Simulation summary

crystal & symmetry & functional & mean Bader basin volume (Ba) [Å³] & mean Bader basin volume (O) [Å³] \\
\hline
hexagonal BaO & P6_3/mmc, no. 194 & r²SCAN & 24.9 & 17.2 \\